DFT results

Task: estimate the PBE result for cubic In<sub>3</sub>GaN<sub>4</sub> (space group No. 215).
Answer: energy of mixing from GaN and InN in the F-43m structure 30.89 meV/atom